Calculations on substitutional N on the O site (N<sub>O</sub>) (site 2 of 3) in NaGeSbO<sub>5</sub> (space group C2/c) (1 in 20) with PBEsol+D3 yield a total spin magnetic moment of the cell of 1 μB and a maximum local spin moment of 0.753 μB.

Calculations on substitutional F on the O site (F<sub>O</sub>) (site 2 of 4) in MnCaGe<sub>2</sub>O<sub>7</sub> (space group C2) (1 in 21) with r²SCAN+rVV10 yield a total spin magnetic moment of the cell of 10 μB and a maximum local spin moment of 3.387 μB.

Calculations on S substituting for Cl in Cs2OsO2Cl4 (space group I4/mmm) (25% S) with MGGAC yield a total spin magnetic moment of the cell of 0.999 μB and a maximum local spin moment of 0.423 μB.

With GGA-PBEsol, we obtain for Mg substituting for Zr in BaZrO3 (space group I4/mcm) (1 in 8) (remark: doubtful: the moment doesn't fit the electron count, so bands are partly filled on this k-mesh) a total spin magnetic moment of the cell of 1.468 μB and a maximum local spin moment of 0.146 μB.

With PBEsol+SOC, we obtain for Rh substituting for Ge in chalcopyrite ZnGeP2 (space group I-42d) (1 in 10) (remark: doubtful: the moment doesn't fit the electron count, so bands are partly filled on this k-mesh) a total spin magnetic moment of the cell of 0.550 μB, a maximum local spin moment of 0.168 μB and a largest magnitude of the atomic orbital moment μ<sub>L</sub> of 0.012 μB.

Calculations on Sb substituting for C in AcCN2F (space group P21/m) (1 in 6) with LDA yield a total spin magnetic moment of the cell of 1 μB and a maximum local spin moment of 0.240 μB.

With r²SCAN+rVV10, we obtain for substitutional Al on the Mo site (Al<sub>Mo</sub>) (site 4 of 4) in Mo<sub>4</sub>Se<sub>3</sub>Te<sub>5</sub> (space group Pm) (12.5% Al) a total spin magnetic moment of the cell of 0.983 μB and a maximum local spin moment of 0.481 μB.

Calculations on substitutional Ga on the Mn site (Ga<sub>Mn</sub>) in Mn<sub>2</sub>K<sub>2</sub>RbF<sub>7</sub> (space group I4/mmm) (1 in 4) with GGA-PBEsol (remark: not the ground state) yield a total spin magnetic moment of the cell of 14 μB and a maximum local spin moment of 4.311 μB.

Calculations on a neutral Be vacancy defect (v<sub>Be</sub>) (site 1 of 3) in Zn<sub>3</sub>CdBe<sub>3</sub>S<sub>7</sub> (space group R3m) (42-atom cell) with r²SCAN (remark: doubtful: the moment doesn't fit the electron count, so bands are partly filled on this k-mesh) yield a total spin magnetic moment of the cell of 1.75 μB and a maximum local spin moment of 0.253 μB.

With optB86b-vdW, we obtain for substitutional Al on the Se site (Al<sub>Se</sub>) in β-InSe (1 in 16) (remark: doubtful: the moment doesn't fit the electron count, so bands are partly filled on this k-mesh) a total spin magnetic moment of the cell of 0.676 μB and a maximum local spin moment of 0.059 μB.

Calculations on substitutional vanadium on the Si site (site 4 of 4) in SiO<sub>2</sub> (space group C2) (25% V) with PBEsol+SOC yield a total spin magnetic moment of the cell of 1 μB, a maximum local spin moment of 0.914 μB and a largest magnitude of the atomic orbital moment μ<sub>L</sub> of 0.036 μB.

Calculations on the neutral Li interstitial (Li<sub>i</sub>) in PbGe<sub>2</sub>Br<sub>6</sub> (space group R-3m) (36-atom cell) with r²SCAN+rVV10 (remark: doubtful) yield a total spin magnetic moment of the cell of 0.098 μB and a maximum local spin moment of 0.012 μB.